First-principles data

Within r2SCAN meta-GGA, an O atom (bonded to 3 In; to 3 In and 1 Zn without the defect; 2.47 Å from the defect) at an O vacancy holding one H (charge -1; as H on metal; the missing O was bonded to 4 In; nearest metals In at 1.9 Å, In at 2.0 Å, In at 2.5 Å, In at 2.7 Å and Ga at 3.6 Å) in amorphous InGaZnO4 of low density (5.53 g/cm³) (remark: such values missed their lab check; a learned potential made the glass; metals trap two of the electrons, and in HSE06 such forms are almost never as stable as charge +1; includes a lasting rearrangement of the glass) is found to have an oxygen-17 quadrupolar coupling C_Q of -4.39 MHz and a ηQ of 0.39.